Computed values

PBE+U predicts that AgTl2CoF6 [C2/m] has a net moment of 0.20 μB/atom.
PBE+D3(BJ) predicts that VMoS₂Se₂ [P6̄m2] (in the WMoS₂Se₂ lattice) has a net moment of 0.14 μB/atom.
DFT-PBEsol predicts that ErZn₅ [P6/mmm] (uniaxial strain ε = -1.5% along [0001]) has a net moment of 0.40 μB/atom.
PBE+U predicts that Zn₄InCrO₇ [P6₃/mmc] has a net moment of 0.23 μB/atom.